{"formula": "one Li atom on free-standing monolayer 1H-MoS2 with a vacancy of one Mo and all its six S neighbours", "case": "at the transition state for passing through", "xc": "r²SCAN+rVV10", "vertical distance from the sheet midplane [angstrom]": 0.00, "net Bader charge of Li [e]": 0.87, "Hirshfeld atomic spin moment, Li [μB]": 0.12, "net spin moment [μB]": 5, "shortest Li–Mo distance d_min [angstrom]": 3.07, "deformation energy, E_def, of the 2D sheet [eV]": 0.03}
{"formula": "the reaction CH3CHCH2* → CH2CHCH2* + H* on Co/Si-terminated CoSi2(110)", "xc": "harmonic transition-state theory on optB88-vdW//rev-vdW-DF2", "remark": "the same calculation in rev-vdW-DF2 missed its lab check on barriers", "decadic logarithm of the forward rate coefficient in s⁻¹ at 200 °C": 3.0, "decadic logarithm of the forward rate coefficient in s⁻¹ at 300 °C": 4.7, "decadic logarithm of the forward rate coefficient in s⁻¹ at 400 °C": 6.0, "log10 of the reverse rate coefficient in s⁻¹ per surface site at 300 °C, for unit coverages of the reacting species": 9.2, "log10 of the fraction of gas-phase collisions with the surface that lead to reaction at 300 °C": -1.0}
{"formula": "isolated system of one neutral magnesium atom and one neutral indium atom", "case": "spin-polarized (unrestricted), lowest state found", "xc": "scalar-relativistic r²SCAN", "⟨S²⟩ at 0.5 Å": 0.76, "⟨S²⟩ at 0.6 Å": 0.76, "⟨S²⟩ at 0.7 Å": 0.76, "⟨S²⟩ at 0.8 Å": 0.75, "⟨S²⟩ at 0.9 Å": 3.75, "⟨S²⟩ at 1 Å": 3.75}
{"formula": "Al3Ti(103) slab", "sg": "I4/mmm", "case": "outer planes as cut: Al/Ti/Al/Al at depths of 0.0/0.6/1.1/1.7 Å, axes: 3.8 × 3.8 × 8.6 Å", "xc": "rev-vdW-DF2", "remark": "not checked against measurements", "surface formation energy (at mid-range chemical potentials) [J/m²]": 2.4, "surface formation energy (Al-poor limit) [J/m²]": 2.3, "surface formation energy (Al-rich limit) [J/m²]": 2.4}